AlGa₃P₄ [P4̄3m, no. 215], Sb replacing Ga, chemically ordered alloy | DFT (r2SCAN) | QTAIM charge of the Sb atom with the defect in the +2 charge state 0.88 e | QTAIM charge of the Sb atom with the defect in the +1 charge state 0.81 e | QTAIM charge of the Sb atom with the defect in the 0 charge state 0.75 e